Computed values

Compound  Case  Theory  Remark  Result
MeNH2 adsorbed on bare C54-TiSi2(001)  not dissociated, surface concentration 0.64E14 cm-2  rev-vdW-DF2  the thin slab distorts; the surface is metastable, as it has a lower form  length of the shortest adsorbate-to-surface N-Ti bond 2.25 Å
HNMe2 adsorbed on bare anatase TiO2(101)  not dissociated, surface concentration 0.86E14 cm-2  r²SCAN+rVV10  -  length of the shortest adsorbate-to-surface N-Ti bond 2.29 Å; largest change in d(C–N) from the free to the adsorbed molecule 0.023 Å
benzotriazole adsorbed on bare TiN(100)  not dissociated, surface concentration 0.86E14 cm-2  r²SCAN+rVV10  the program warned about an electronic state  length of the shortest adsorbate-to-surface N-Ti bond 2.18 Å; maximum change in N–N bond length upon adsorption 0.057 Å; maximum change in C–C bond length upon adsorption 0.012 Å; largest change in d(C–N) from the free to the adsorbed molecule -0.012 Å